Task: estimate the optB88-vdW result for ordered In0.75Al0.25As (space group R3m, #160) (lattice fixed to that of In3AlP4).
Answer: computed band gap 0.33 eV